Computed values

[HSE06] monoclinic hafnia, complex of Nb on the Hf site and Mg on the Hf site, charge 0, spin 1/2, about C1 symmetry, nucleus: Nb with 7 O at 1.84 to 2.31 Å, part of the defect, 4.24 Å from the atom with the most spin (remark: transition-metal guests' couplings missed their lab check; this charge is never the stable one): isotropic ⁹³Nb hyperfine coupling a = 0.20 MHz, axial ⁹³Nb hyperfine coupling b (A∥ = a + 2b) = 0.15 MHz